[DD-r2SCAN] monoclinic HfO₂ in P2₁/c, complex formed by a silicon-for-hafnium substitution and a carbon-for-oxygen substitution, on the O site with 4 Hf neighbours at a mean 2.20 Å, net spin 1 μB at charge +1 and 0 μB at charge 0 (remark: it has rearranged away from the named sites; one charge is never the lowest (negative U); such values missed their lab check): emission width at 0 K (electron capture at charge +1) = 0.53 eV